Simulation summary

## H|Si1Ge2Si1|F at +3% strain with 10.5×10¹² electrons per cm²
Our DFT code (LDA, charged gate) results
Stark-effect gap shift ΔE_g: -44 meV

## Cl|Si3|H at −1.5% strain with 20×10¹² holes per cm²
VASP (PBE, rigid bands) results
Stark-effect gap shift ΔE_g: 19 meV

## H/Ge1Si2/CH3 under 3% compressive strain at a hole density of 1.65×10¹³ cm⁻²
Quantum ESPRESSO (PBE, charged gate) results
Stark-effect gap shift ΔE_g: 86 meV

## Br|Si2|H at +0.7% strain with 25×10¹² electrons per cm²
Quantum ESPRESSO (PBE, charged gate) results
Stark-effect gap shift ΔE_g: 30 meV

## F|Si2|CH3 at −1% strain with 15×10¹² holes per cm²
VASP (PBE, rigid bands) results
Stark-effect gap shift ΔE_g: 17 meV
capacitance equivalent thickness: 1.81 nm

## Br/Ge2/H stack (1% compressive strain, 5E12 holes/cm²)
VASP (PBE, rigid bands) results
Stark-effect gap shift ΔE_g: 39 meV
applied gate bias: -1.11 V
capacitance equivalent thickness: 1.54 nm

## H/Si2Ge1/H under 0.5% tensile strain at a sheet electron density of 4×10¹² cm⁻²
Quantum ESPRESSO (PBE, charged gate) results
Stark-effect gap shift ΔE_g: -95 meV
applied gate bias: 1.16 V
capacitance equivalent thickness: 1.84 nm

## CN|Ge4|CN at −0.5% strain with 20×10¹² electrons per cm²
VASP (PBE, rigid bands) results
Stark-effect gap shift ΔE_g: -20 meV

## H|Si4|H at +1.5% strain with 12×10¹² electrons per cm²
VASP (PBE, rigid bands) results
Stark-effect gap shift ΔE_g: -29 meV
applied gate bias: 1.70 V
capacitance equivalent thickness: 1.80 nm

## H|Si1Ge3|Br at +1% strain with 12.5×10¹² holes per cm²
VASP (PBE, rigid bands) results
Stark-effect gap shift ΔE_g: -114 meV

## Br|Ge4|Cl at −0.7% strain with 8.5×10¹² holes per cm²
r2SCAN results
Stark-effect gap shift ΔE_g: -29 meV
applied gate bias: -1.55 V

## CN|Ge1Si1Ge1|NC at −3% strain with 8.3×10¹² electrons per cm²
Our DFT code (LDA, rigid bands) results
Stark-effect gap shift ΔE_g: -27 meV
capacitance equivalent thickness: 1.81 nm

## Br|Si4|Cl at −1% strain with 22×10¹² holes per cm²
VASP (PBE, rigid bands) results
Stark-effect gap shift ΔE_g: -31 meV
applied gate bias: -2.14 V
capacitance equivalent thickness: 1.50 nm

## Cl|Si1Ge2Si2|F at +2% strain with 3.7×10¹² electrons per cm²
Quantum ESPRESSO (PBE, charged gate) results
Stark-effect gap shift ΔE_g: -27 meV
applied gate bias: -0.0811 V
capacitance equivalent thickness: 1.88 nm

## CH3|Ge1Si3|CH3 at −2.6% strain with 5×10¹² electrons per cm²
VASP (PBE, rigid bands) results
Stark-effect gap shift ΔE_g: 119 meV

## CH3|Si1Ge2Si1|CH3 at +1% strain with 19×10¹² electrons per cm²
VASP (PBE, rigid bands) results
Stark-effect gap shift ΔE_g: -43 meV
applied gate bias: 3.37 V
capacitance equivalent thickness: 1.76 nm

## H|Si5|H at +2.5% strain with 8×10¹² holes per cm²
Our DFT code (LDA, charged gate) results
Stark-effect gap shift ΔE_g: -46 meV

## Br|Si1Ge3Si1|H at +2.1% strain with 4×10¹² holes per cm²
Our DFT code (LDA, rigid bands) results
Stark-effect gap shift ΔE_g: -8 meV
applied gate bias: -1.06 V
capacitance equivalent thickness: 1.70 nm

## CH3|Ge4Si2|Br with 20×10¹² holes per cm²
VASP (PBE, rigid bands) results
Stark-effect gap shift ΔE_g: 161 meV
capacitance equivalent thickness: 1.78 nm

## H|Si4|Cl at +1% strain with 24.5×10¹² holes per cm²
Quantum ESPRESSO (PBE, charged gate) results
Stark-effect gap shift ΔE_g: -77 meV

## F|Ge2|F at +1.2% strain with 10.5×10¹² electrons per cm²
r2SCAN results
Stark-effect gap shift ΔE_g: -8 meV

## Br–Si3–H (strain ε = +3%, hole density p_s = 2.4×10¹³ cm⁻²)
Our DFT code (LDA, charged gate) results
Stark-effect gap shift ΔE_g: 35 meV
capacitance equivalent thickness: 1.36 nm

## H|Ge3|H at +2.8% strain with 4×10¹² holes per cm²
VASP (PBE, rigid bands) results
Stark-effect gap shift ΔE_g: -16 meV
applied gate bias: -0.297 V

## H|Ge5|F at +1.5% strain with 6×10¹² holes per cm²
r2SCAN results
Stark-effect gap shift ΔE_g: -111 meV